Simulation summary

cation-anion co-doped m-ZrO2 (P21/c), Gd on 6.25% of cation sites, F on 3.12% of anion sites, no applied stress, one SQS realization with cell contents Zr30Gd2O62F2 by r2SCAN+rVV10 (remark: not checked against measurements) => energy relative to the polar orthorhombic Pca2_1 phase -23.0 meV per formula unit